Simulation summary

1. kesterite Cu2ZnSnSe4 [I-4, #82]: r2SCAN density 5.64 g/cm³, energy above competing phases 6 meV/atom, cohesive energy 3.30 eV/atom; vs observed: density = 5.657 g/cm³ (tetragonal, single crystal, grown by chemical transport, X-ray density)
2. Pb15NiS48 [P1, #1], (010) facet, non-spin-polarized: r²SCAN+rVV10 surface energy 0.24 J/m²
3. NaBi3Se5 [C2/m, #12], neutral bismuth-site vacancy (VBi): r²SCAN+rVV10 change of the net moment by a vacancy 1 μB
4. MnFe3Al4 [I4/mmm, #139], (110) facet: r2SCAN adsorption energy of whole H2O in r2SCAN -0.45 eV
5. pyrochlore Y2Mn2O7: r²SCAN+rVV10 density 5.51 g/cm³, energy above competing phases -84 meV/atom, cohesive energy 6.25 eV/atom
6. MoCo2B4 [Immm, #71]: r2SCAN formation energy -0.34 eV per atom
7. BaPtSb [P-6m2, #187], (0001) facet, slab: large: BEEF-vdW, on RPBE's structures adsorption energy of CO by BEEF-vdW -0.74 eV
8. Sr8Y3Cu8Nb4O29(BO3) [P1, #1]: r²SCAN+U density 5.69 g/cm³, energy above competing phases 77 meV/atom